According to r2SCAN+rVV10, H6 N4 O4 Pd1 (P-1) has a distance to the next valence band of 0.33 eV. According to DFT (r2SCAN), Ga1 Ir1 La1 Y1 (Amm2) has a states at the Fermi level of 0.75 per eV per atom. According to DFT (r2SCAN), Ba1 Pb1 (Cmcm) has an interband ε2 (0.5 eV) of 18, an interband ε2 (0.75 eV) of 6.7, an interband ε2 (1 eV) of 4.9, an interband ε2 (1.25 eV) of 5.2, an interband ε2 (1.5 eV) of 15 and an interband ε2 (2 eV) of 16. At the DFT (r2SCAN) level, Au1 C1 Ni1 Y2 (P4/mmm) shows a states at the Fermi level per eV per atom of its element (Y 4d) of 0.68, a states at the Fermi level per eV per atom of its element (Ni 3d) of 0.78, a states at the Fermi level per eV per atom of its element (Au 5d) of 0.057 and a states at the Fermi level per eV per atom of its element (C 2p) of 0.37. At the DFT (r2SCAN) level, Ag5 In1 Sr12 (Immm) shows a states at the Fermi level per eV per atom of its element (Sr 4d) of 0.64, a states at the Fermi level per eV per atom of its element (Ag 4d) of 0.018, a states at the Fermi level per eV per atom of its element (In 5s) of 0.004 and a states at the Fermi level per eV per atom of its element (In 5p) of 0.92. At the DFT (r2SCAN) level, Co1 Ir2 Pd1 (R-3m) shows a quadrupole coupling size (Pd) of 47.1 MHz and a highest NQR line (Pd) of 14.1 MHz. According to DFT (r2SCAN), La3 Mg2 Pd2 Si4 (Immm) has a unscreened plasma energy of free electrons of 2.47 eV, a least unscreened plasma energy over polarisations of 1.92 eV, a lowest plasmon of 13.42 eV, a sunlight absorbed by an opaque piece of 49 %, a daylight through a 10 nm film of 25 % and a width of hyperbolic range of 0.00 eV. At the DFT (r2SCAN) level, Ni5 Sb1 (Cmmm) shows a states at the Fermi level per eV per atom of its element (Ni 3d) of 1.27, a states at the Fermi level per eV per atom of its element (Sb 5s) of 0.077 and a states at the Fermi level per eV per atom of its element (Sb 5p) of 0.24. At the r2SCAN+U level, MgTiO(BO3) (Pmc21) shows an electrons per atom (filled shells, Ti 3d) of 2.1, a band centre from the valence band top (filled shells, Ti 3d) of -3.24 eV, an electrons per atom (filled shells, B 2p) of 1.0, a band centre from the valence band top (filled shells, B 2p) of -7.19 eV, an electrons per atom (filled shells, O 2p) of 5.1 and a band centre from the valence band top (filled shells, O 2p) of -5.24 eV. At the DFT (r2SCAN) level, Nb2 Ni1 Os1 Sn2 (I-42d) shows a hole mass (in the ab plane) of 0.44 m_e and a hole mass (along c) of 0.57 m_e. According to r2SCAN with spin–orbit coupling, Ba3MgGe2 (Ibam) has a valence spin splitting of 0.00 meV, a valence spin splitting coefficient α of 0.00 eV Å, a conduction spin splitting of 0.00 meV and a conduction spin splitting coefficient α of 0.00 eV Å. According to DFT (r2SCAN), C2 La2 Se1 (C2/c) has a volume of 21.9 Å³ per atom. At the r2SCAN+rVV10 level, As1 La3 Sn1 (Pnma) shows a magnetisation of 0.064 T and a spin polarisation at Fermi level of 12 %. At the DFT (r2SCAN) level, Ca1 Pd12 Sn3 (P4/mmm) shows an energy of formation of -0.50 eV per atom. According to r2SCAN+U, orthorhombic perovskite yttrium cobaltite has an electron density of states mass of 3.0 m_e, an effective density of conduction states at 300 K of 1.3e+20 per cm³, a distance to the next conduction band of 0.00 eV, a hole mass of 6.2 m_e, a hole density of states mass of 19 m_e and an effective density of valence states at 300 K of 2.1e+21 per cm³. According to DFT (r2SCAN), Al3 Cu1 Nd1 (I4mm) has a permittivity at 633 nm (ε1) of 2.3 and a permittivity at 633 nm (ε2) of 27. At the r2SCAN+rVV10 level, RbRuBrCl6 (P1) shows a volume of 28.5 Å³ per atom. At the DFT (r2SCAN) level, MgRu2Si2 (I4/mmm) shows a shear modulus of 57.0 GPa, a Young's modulus of 153 GPa, a Poisson ratio of 0.34, a density of 5.99 g/cm³, a hydrostatic bulk modulus of 158 GPa and a universal anisotropy index of 1.0. According to DFT (r2SCAN), Al1 Fe2 Mn1 (P4/mmm) has an interband ε2 (3 eV) of 12 and an interband ε2 (5 eV) of 6.5. At the r2SCAN+rVV10 level, Cd1 Cl6 Ge1 Sr1 (P42nm) shows a volume of 27.8 Å³ per atom. According to DFT (r2SCAN), Mn1 Pt6 Y1 (P4/mmm) has an interband ε2 (3 eV) of 20 and an interband ε2 (5 eV) of 8.2. At the DFT (r2SCAN) level, Am1 La1 O6 Ra2 (I4/m) shows a net moment of 0.00 μB per atom. At the DFT (r2SCAN) level, Cr1 Hf2 Pt9 (P4/mmm) shows a shear modulus of 103 GPa, a Young's modulus of 270 GPa, a Poisson ratio of 0.31, a density of 19.1 g/cm³, a hydrostatic bulk modulus of 242 GPa and a universal anisotropy index of 0.34. According to r2SCAN+rVV10, Bi4 Ti1 (Ibam) has an electrons per atom (filled shells, Ti 3d) of 3.0, a band centre from the Fermi level (filled shells, Ti 3d) of -1.32 eV, an electrons per atom (filled shells, Bi 6s) of 1.9, a band centre from the Fermi level (filled shells, Bi 6s) of -10.89 eV, an electrons per atom (filled shells, Bi 6p) of 3.1 and a band centre from the Fermi level (filled shells, Bi 6p) of -2.72 eV.